Computed values

Formula & Case & Theory & Remark & Result \\
\hline
MeNH2 adsorbed on bare Cu(111) & 1.14 intact molecules per nm² & RPBE & the same calculation in r2SCAN+rVV10 missed its lab check & adsorption energy (negative if bound) -0.28 eV \\
Hf(NEt2)4 adsorbed on α-cristobalite SiO2(101) with 2.4 OSiMe3 and 2.4 OH per nm² & 0.61 intact molecules per nm² & r2SCAN+rVV10 & not checked against measurements; one of several forms of this termination & adsorption energy (negative if bound) -0.91 eV \\
4H-SiC & $\mathrm{Ta_{i}}$, 4H polytype, charge -1, atom: C with 4 Si at 1.86 to 2.03 Å and 1 Ta at 2.37 Å, 2.4 Å from the defect & r2SCAN & - & Bader charge of C (ground state) -2.58 e; change in the Bader charge of C (from the perfect crystal) 0.15 e \\
amorphous mixed oxide of indium, gallium and zinc in the atomic proportions 2:2:1 & O atom (neighbours Ga at 1.92 Å (which has 5 O), In at 2.05 Å (5 O), In at 2.12 Å (6 O)), undefected host, quenched structure no. 4 & r2SCAN & not checked against measurements; a learned potential made the glass & initial-state O 1s binding-energy shift (relative to its element's mean in the defect-free film) -0.49 eV \\
gaseous HNO & name: nitroxyl & binary-encounter-Bethe (BEB) theory on Hartree-Fock orbitals with an ωB97M-V threshold & not checked against measurements & peak total electron-impact ionization cross section 3.37 Å²; electron energy at the peak of the ionization cross section 96 eV \\
amorphous oxide of In and Zn in the atomic ratio 1:2 & O atom (bonded to 1 In and 3 Zn; 3.92 Å from the defect) at interstitial H (charge +1; as a hydroxyl; nearest metals Zn at 2.5 Å, Zn at 2.6 Å, In at 2.6 Å, In at 2.6 Å and Zn at 2.8 Å) & r2SCAN & not checked against measurements; a learned potential made the glass; without the cell's charged background, about 0.2 eV higher per unit of positive charge; with the core hole its sign may differ & initial-state O 1s binding-energy shift (relative to its element's mean in the defect-free film) 0.59 eV; initial-state O 1s binding-energy shift (relative to the same atom without the defect) 0.06 eV \\
Si$_2$* on Mo(321) & - & rev-vdW-DF2 & this method missed its lab check; an adsorbate's atoms are at most weakly bonded to each other & formation energy (against SiH4(g) and H2(g)) -3.45 eV \\
a-Al$_2$O$_3$ slab with 7.2 surface OH per nm² & reaction MoCl5 → MoCl4* + Cl* at a full inhibitor layer of methanethiol (bound by MeSH + OH* → CH3S* + H2O; 4.5 per nm²), 10 Pa gas pressure, 1.11 nm² cell & transition-state theory on r2SCAN+rVV10 & not checked against measurements; from a constrained structure, not a true saddle; in the adsorbed product the ligand only bridges to the surface; one patch of a glass that a learned potential made; the product can fall back, so it assumes a further step that takes 1 s; the slab has a lower form; with estimated vibrations & log10 of the net rate per site in s⁻¹, ignoring competing reactions (250 °C) -18.1; log10 of the net rate per site in s⁻¹, ignoring competing reactions (400 °C) -17.2; log10 of the net rate per site in s⁻¹, ignoring competing reactions (550 °C) -16.5 \\